Relaxed structures from a DFT study of C2H4 adsorbed on Al-terminated D023-ZrAl3(110)

They can include metastable forms and reference structures, such as a clean host or a free molecule. Learned potentials proposed many of the starting structures, and made any amorphous part.

A slab (Al66C2H4Zr18), relaxed in rev-vdW-DF2 with the first 48 atoms held:
90
Lattice="12.1265 0 0 -0.2084 12.1247 0 0 0 25" pbc="T T F"
Al 6.063 0 6
Al 0.993 1.01 6
Al 8.05 2.021 6
Al 2.979 3.031 6
Al 10.036 4.042 6
Al 4.966 5.052 6
Al -0.104 6.062 6
Al 6.952 7.073 6
Al 1.882 8.083 6
Al 8.938 9.094 6
Al 3.869 10.104 6
Al 10.925 11.114 6
Al 3.529 0.505 7.417
Zr 10.662 1.439 7.417
Zr 5.437 2.602 7.417
Al 0.444 3.537 7.417
Al 7.502 4.546 7.417
Zr 2.508 5.481 7.417
Zr 9.41 6.644 7.417
Al 4.416 7.579 7.417
Al 11.474 8.588 7.417
Zr 6.481 9.523 7.417
Zr 1.256 10.685 7.417
Al 8.389 11.62 7.417
Al 6.063 0 8.834
Al 0.993 1.01 8.834
Al 8.05 2.021 8.834
Al 2.979 3.031 8.834
Al 10.036 4.042 8.834
Al 4.966 5.052 8.834
Al -0.104 6.062 8.834
Al 6.952 7.073 8.834
Al 1.882 8.083 8.834
Al 8.938 9.094 8.834
Al 3.869 10.104 8.834
Al 10.925 11.114 8.834
Zr 3.451 0.581 10.25
Al 10.584 1.516 10.25
Al 5.515 2.525 10.25
Zr 0.522 3.46 10.25
Zr 7.423 4.623 10.25
Al 2.43 5.558 10.25
Al 9.488 6.567 10.25
Zr 4.495 7.502 10.25
Zr 11.396 8.665 10.25
Al 6.403 9.599 10.25
Al 1.334 10.608 10.25
Zr 8.467 11.543 10.25
Al 6.063 0 11.583
Al 8.043 2.023 11.582
Al 10.03 4.049 11.586
Al -0.104 6.063 11.584
Al 1.889 8.076 11.586
Al 3.875 10.102 11.582
Al 1.002 1.02 11.716
Al 2.965 3.018 11.718
Al 4.982 5.064 11.745
Al 6.936 7.06 11.745
Al 8.953 9.106 11.718
Al 10.916 11.105 11.716
Zr 10.641 1.462 13.044
Zr 5.43 2.583 13.037
Zr 6.488 9.542 13.037
Zr 1.278 10.663 13.044
Zr 2.499 5.474 13.05
Zr 9.419 6.65 13.05
Al 3.464 0.546 13.405
Al 0.49 3.473 13.405
Al 7.383 4.658 13.395
Al 4.535 7.466 13.395
Al 11.428 8.651 13.405
Al 8.454 11.578 13.406
Al 6.063 0 14.225
Al 8.027 2.042 14.234
Al 10.017 4.06 14.24
Al -0.104 6.062 14.225
Al 1.901 8.065 14.24
Al 3.891 10.081 14.234
Al 0.992 1.008 14.517
Al 2.931 2.979 14.516
Al 8.986 9.145 14.516
Al 10.926 11.117 14.517
Al 4.839 4.93 14.775
Al 7.079 7.194 14.775
C 5.615 5.375 16.567
C 6.3 6.752 16.566
H 6.352 4.576 16.763
H 5.563 7.551 16.759
H 4.838 5.287 17.348
H 7.076 6.842 17.348

A slab (Al66C2H4Zr18), relaxed in rev-vdW-DF2 with the first 48 atoms held:
90
Lattice="12.1265 0 0 -0.2084 12.1247 0 0 0 25" pbc="T T F"
Al 6.063 0 6
Al 0.993 1.01 6
Al 8.05 2.021 6
Al 2.979 3.031 6
Al 10.036 4.042 6
Al 4.966 5.052 6
Al -0.104 6.062 6
Al 6.952 7.073 6
Al 1.882 8.083 6
Al 8.938 9.094 6
Al 3.869 10.104 6
Al 10.925 11.114 6
Al 3.529 0.505 7.417
Zr 10.662 1.439 7.417
Zr 5.437 2.602 7.417
Al 0.444 3.537 7.417
Al 7.502 4.546 7.417
Zr 2.508 5.481 7.417
Zr 9.41 6.644 7.417
Al 4.416 7.579 7.417
Al 11.474 8.588 7.417
Zr 6.481 9.523 7.417
Zr 1.256 10.685 7.417
Al 8.389 11.62 7.417
Al 6.063 0 8.834
Al 0.993 1.01 8.834
Al 8.05 2.021 8.834
Al 2.979 3.031 8.834
Al 10.036 4.042 8.834
Al 4.966 5.052 8.834
Al -0.104 6.062 8.834
Al 6.952 7.073 8.834
Al 1.882 8.083 8.834
Al 8.938 9.094 8.834
Al 3.869 10.104 8.834
Al 10.925 11.114 8.834
Zr 3.451 0.581 10.25
Al 10.584 1.516 10.25
Al 5.515 2.525 10.25
Zr 0.522 3.46 10.25
Zr 7.423 4.623 10.25
Al 2.43 5.558 10.25
Al 9.488 6.567 10.25
Zr 4.495 7.502 10.25
Zr 11.396 8.665 10.25
Al 6.403 9.599 10.25
Al 1.334 10.608 10.25
Zr 8.467 11.543 10.25
Al 6.059 0.005 11.574
Al 8.051 2.022 11.577
Al 10.034 4.038 11.58
Al 12.02 6.071 11.571
Al 3.852 10.098 11.642
Al 1.004 1.006 11.715
Al 2.967 3.001 11.71
Al 4.977 5.072 11.708
Al 6.931 7.064 11.715
Al 1.898 8.095 11.716
Al 8.958 9.108 11.72
Al 10.928 11.088 11.725
Zr 10.65 1.434 13.041
Zr 5.452 2.622 13.036
Zr 2.486 5.441 13.018
Zr 9.396 6.63 13.044
Zr 6.477 9.54 13.049
Zr 1.295 10.685 13.117
Al 3.498 0.599 13.34
Al 4.395 7.573 13.33
Al 0.495 3.45 13.363
Al 7.415 4.629 13.444
Al 11.448 8.602 13.43
Al 8.458 11.553 13.407
Al 6.104 0.048 14.22
Al 8.051 2.026 14.225
Al 10.013 4.019 14.227
Al 11.964 5.952 14.211
Al 3.999 10.222 14.335
Al 1.005 1.067 14.515
Al 2.966 3.019 14.529
Al 4.932 5.108 14.528
Al 6.888 7.09 14.534
Al 1.781 7.776 14.506
Al 8.95 9.092 14.53
Al 10.9 11.087 14.524
H 1.538 10.587 15.406
C 2.521 10.115 15.71
C 2.221 8.699 16.209
H 2.848 10.841 16.487
H 3.099 8.231 16.685
H 1.392 8.677 16.94

A slab (Al66C2H4Zr18), relaxed in rev-vdW-DF2 with the first 48 atoms held:
90
Lattice="12.1265 0 0 -0.2084 12.1247 0 0 0 25" pbc="T T F"
Al 6.063 0 6
Al 0.993 1.01 6
Al 8.05 2.021 6
Al 2.979 3.031 6
Al 10.036 4.042 6
Al 4.966 5.052 6
Al -0.104 6.062 6
Al 6.952 7.073 6
Al 1.882 8.083 6
Al 8.938 9.094 6
Al 3.869 10.104 6
Al 10.925 11.114 6
Al 3.529 0.505 7.417
Zr 10.662 1.439 7.417
Zr 5.437 2.602 7.417
Al 0.444 3.537 7.417
Al 7.502 4.546 7.417
Zr 2.508 5.481 7.417
Zr 9.41 6.644 7.417
Al 4.416 7.579 7.417
Al 11.474 8.588 7.417
Zr 6.481 9.523 7.417
Zr 1.256 10.685 7.417
Al 8.389 11.62 7.417
Al 6.063 0 8.834
Al 0.993 1.01 8.834
Al 8.05 2.021 8.834
Al 2.979 3.031 8.834
Al 10.036 4.042 8.834
Al 4.966 5.052 8.834
Al -0.104 6.062 8.834
Al 6.952 7.073 8.834
Al 1.882 8.083 8.834
Al 8.938 9.094 8.834
Al 3.869 10.104 8.834
Al 10.925 11.114 8.834
Zr 3.451 0.581 10.25
Al 10.584 1.516 10.25
Al 5.515 2.525 10.25
Zr 0.522 3.46 10.25
Zr 7.423 4.623 10.25
Al 2.43 5.558 10.25
Al 9.488 6.567 10.25
Zr 4.495 7.502 10.25
Zr 11.396 8.665 10.25
Al 6.403 9.599 10.25
Al 1.334 10.608 10.25
Zr 8.467 11.543 10.25
Al 6.064 0 11.576
Al 8.056 2.019 11.584
Al 10.039 4.035 11.586
Al -0.104 6.062 11.576
Al 1.879 8.09 11.586
Al 3.862 10.106 11.584
Al 1.011 1.027 11.738
Al 2.982 3.033 11.705
Al 4.983 5.069 11.718
Al 6.935 7.055 11.718
Al 8.936 9.092 11.705
Al 10.906 11.098 11.738
Zr 10.668 1.436 13.026
Zr 5.465 2.595 13.04
Zr 2.501 5.508 13.041
Zr 9.417 6.617 13.041
Zr 6.453 9.529 13.04
Zr 1.25 10.689 13.026
Al 3.445 0.591 13.421
Al 0.535 3.451 13.442
Al 7.445 4.602 13.422
Al 4.473 7.522 13.422
Al 11.383 8.673 13.442
Al 8.473 11.534 13.421
Al 6.063 0 14.223
Al 8.082 2.004 14.231
Al 10.051 4.01 14.233
Al -0.104 6.062 14.221
Al 1.867 8.114 14.233
Al 3.835 10.12 14.231
Al 3.013 3.06 14.502
Al 4.979 5.065 14.53
Al 6.939 7.06 14.53
Al 8.905 9.064 14.502
Al 1.046 1.058 14.769
Al 10.874 11.064 14.769
C 0.649 0.415 16.649
C 11.261 11.718 16.647
H 10.606 0.234 16.899
H 1.302 11.9 16.908
H 0.628 1.243 17.377
H 11.279 10.893 17.38
